r²SCAN run on Ba4Ge5Si2 in P2/m finished: volume = 28.3 Å3/atom
r²SCAN run on La2ScZnO in P4/mmm finished: volume = 22.8 Å3/atom
r2SCAN+rVV10 run on Cu6Br5Cl in No. 156 finished: volume = 21.1 Å3/atom
r²SCAN run on AgAuF7 in No. 62 finished: volume = 15.5 Å3/atom